First-principles data

AcCl3 (actinium chloride) [P63/m] | r²SCAN+D4 | static dielectric constant κ 7.7